Computed values

According to r2SCAN+D3(BJ), monoclinic Hf₂GeS₄Se₂ (Cm) (under uniaxial strain of -1.5% in the [010] direction) (remark: without LO-TO splitting) has a highest-frequency Γ mode without LO–TO splitting of 363 cm^-1.

According to PET-OMAD-S (machine-learned potential), tetragonal MgAu₂Al (P4/mmm) (remark: without LO-TO splitting) has a highest-frequency Γ mode without LO–TO splitting of 265 cm^-1.

According to PET-OMAD-S (machine-learned potential), rock salt hafnium carbide (Fm3̄m) (+3% isotropic strain within the (111) plane) (remark: without LO-TO splitting) has a highest-frequency Γ mode without LO–TO splitting of 385 cm^-1.

At the Stillinger-Weber (force field) level, monoclinic CdZn₂HgSeTe₃ (Cm) (remark: without LO-TO splitting) shows a highest-frequency Γ mode without LO–TO splitting of 290 cm^-1.

At the MACE-MPA-0 (machine-learned potential) level, trigonal GaAu₂Cu₉ (P3̄m1) (remark: without LO-TO splitting) shows a highest-frequency Γ mode without LO–TO splitting of 211 cm^-1.

At the PET-OMAD-S (machine-learned potential) level, tetragonal TiTa₂Nb₃ (P4/mmm) (remark: without LO-TO splitting) shows a highest-frequency Γ mode without LO–TO splitting of 216 cm^-1.

At the PBEsol level, monoclinic InBiS₂ (P2/c) (with the lattice vectors of AlBiS₂) (remark: without LO-TO splitting) shows a highest-frequency Γ mode without LO–TO splitting of 394 cm^-1.

According to PET-OMAD-S (machine-learned potential), tetragonal niobium digermanide (NbGe₂) (I4/mmm) (remark: without LO-TO splitting) has a highest-frequency Γ mode without LO–TO splitting of 205 cm^-1.

According to PBEsol, La2Al2TeSe3 (Pm) (remark: without LO-TO splitting) has a highest-frequency Γ mode without LO–TO splitting of 311 cm^-1.

At the vdW-DF2 level, gamma-indium monoselenide (R3m) (+3.38% [11̄00]/[112̄0] shear strain) (remark: without LO-TO splitting) shows a highest-frequency Γ mode without LO–TO splitting of 195 cm^-1. Measurements on unstrained InSe (γ (3R), R3m) find a highest zone-centre phonon of 225 cm⁻¹ (single crystal, A1 nonpolar mode, Raman scattering).

According to PBEsol, AgCu2GaS4 (I-42m) (remark: without LO-TO splitting) has a highest-frequency Γ mode without LO–TO splitting of 354 cm^-1.

According to MACE-MPA-0 (machine-learned potential), orthorhombic Ba₄BiCl₅ (Immm) (remark: without LO-TO splitting) has a highest-frequency Γ mode without LO–TO splitting of 166 cm^-1.

According to MACE-MPA-0 (machine-learned potential), orthorhombic HfSn₂GeO₈ (Cmm2) (remark: without LO-TO splitting) has a highest-frequency Γ mode without LO–TO splitting of 750 cm^-1.

According to PBEsol, orthorhombic RbNbSe₃ (Cmc2₁) (-1% isotropic strain within the (001) plane) (remark: without LO-TO splitting) has a highest-frequency Γ mode without LO–TO splitting of 312 cm^-1.

At the PBEsol level, ScRhPdCd (F-43m) (on the lattice of ScRhNiCd) (remark: without LO-TO splitting) shows a highest-frequency Γ mode without LO–TO splitting of 240 cm^-1.

At the r2SCAN+D3(BJ) level, trigonal Sc₂B (P3̄m1) (remark: without LO-TO splitting) shows a highest-frequency Γ mode without LO–TO splitting of 508 cm^-1.